An O atom (bonded to 2 In and 1 Zn; 3.73 Å from the defect) at interstitial H (charge -1; as a hydroxyl; nearest metals Zn at 2.4 Å, In at 2.5 Å, Zn at 2.5 Å, Zn at 2.9 Å and Ga at 3.1 Å) in InGaZnO4 (amorphous, low density, 4.75 g/cm³) was studied in LAK on r2SCAN geometries (remark: such values missed their lab check; a learned potential made the glass; metals trap two of the electrons, and in HSE06 such forms are almost never as stable as charge +1), where its NQCC C_Q for ¹⁷O equals 4.15 MHz.